With DFT-r2SCAN, we obtain for EuCdPb (space group P6$_{3}$mc) a d$_{NN}$(Cd–Pb) of 2.99 Å and a d$_{NN}$(Eu–Cd) of 3.31 Å.
With r2SCAN+rVV10, we obtain for RbCuMgSe$_{2}$ (space group Cmme) a d$_{NN}$(Cu–Se) of 2.26 Å, a d$_{NN}$(Mg–Se) of 2.59 Å and a d$_{NN}$(Rb–Se) of 3.50 Å.
Calculations on H6TeO6 (space group P21/c) with r2SCAN+rVV10 yield a d$_{NN}$(H–O) of 0.99 Å and a d$_{NN}$(Te–O) of 1.92 Å.
Calculations on LaPtCu$_{4}$ (space group P$\bar{6}$m2) with DFT-r2SCAN yield a smallest copper–copper separation d$_{min}$ of 2.53 Å, a d$_{NN}$(Pt–Cu) of 2.59 Å and a d$_{NN}$(La–Pt) of 2.99 Å.
With DFT-r2SCAN, we obtain for PdSiF$_{6}$ (space group R$\bar{3}$) a d$_{NN}$(Si–F) of 1.69 Å and a d$_{NN}$(Pd–F) of 2.18 Å.
Calculations on Ca$_{4}$Pd$_{2}$Pt (space group R$\bar{3}$m) with DFT-r2SCAN yield a d$_{NN}$(Ca–Pd) of 2.98 Å and a d$_{NN}$(Ca–Pt) of 3.00 Å.
With DFT-r2SCAN, we obtain for Zr$_{5}$Co$_{3}$ (space group P6$_{3}$/mcm) a d$_{NN}$(Zr–Co) of 2.67 Å.
With DFT-r2SCAN, we obtain for Cu$_{2}$MgSe$_{2}$ (space group R$\bar{3}$m) a d$_{NN}$(Cu–Se) of 2.42 Å and a d$_{NN}$(Cu–Mg) of 2.71 Å.